Simulation summary

DFT-r2SCAN run on a-InGaZnO4 obtained at a quenching rate of 3 K ps⁻¹, O atom (bonded to 2 Ga and 2 Zn; to 2 Ga and 1 Zn without the defect; 3.68 Å from the defect) at interstitial H (charge -1; as a hydroxyl; nearest metals Ga at 2.4 Å, Zn at 2.5 Å, Zn at 2.6 Å, In at 2.7 Å and In at 2.8 Å) (remark: such values missed their lab check; a learned potential made the glass; metals trap two of the electrons, and in HSE06 such forms are almost never as stable as charge +1; includes a lasting rearrangement of the glass) finished: quadrupole coupling C_Q of ¹⁷O = 2.94 MHz, field-gradient asymmetry η = 0.54